DFT results

Compound	System	Theory	Remark	Shortest bond length Ir-Ir [Å]	Longest bond length Ir-Ir [Å]	Bond length Ir-I (to the adsorbate) [Å]
O-covered Ir(111) (0.25 ML, fcc sites, 2×2)	surface Ir atom (bonded to 9 Ir, and to I of the adsorbate; 1.2 Å below the adsorbate-free surface's top heavy atom; one of 5 alike) beside reacted TiI4 (split into I3Ti (on Ir and O) and I (on Ir)), adsorbed at an areal density of 0.98/nm²	r2SCAN+rVV10	other products may be lower	2.69	2.77	2.67